Computed values

With PBEsol ΔSCF on r²SCAN+rVV10 geometries, we obtain for a surface Co atom (bonded to 9 Co, and to Cl and Mo of the adsorbate; level with the adsorbate-free surface's top heavy atom; one of 4 alike) beside reacted MoCl5 (split into Cl4Mo (on Co) and Cl (on Co)) on clean Co(0001) surface (coverage 1.19 per nm²) (remark: its lab check passed, but had no case like this; its calibration, in a metal, may not carry over; other products may be lower; about the mean of a spin-split line) a core-level Co 2p3/2 binding energy (from the Fermi level, calibrated to one measured line) of 778.02 eV.